First-principles data

Formula; System; Method; Mean interatomic distance of the C-Ti bonds to the surface [Å]; Mean interatomic distance of the N-Ti bonds to the surface [Å]; Mean Bader charge of the largest adsorbed fragment of a molecule [e]; Δμ per cell vs. the uninhibited surface (positive for positive end outward) [e Å]
bare TiN(100) surface; inhibitor layer of pentanenitrile (bound by BuCN → C5H8N* + ½ H2), surface cell area 1.78 nm², 0.6 molecules nm⁻²; r2SCAN+rVV10; 2.41; 2.23; -0.72; -0.18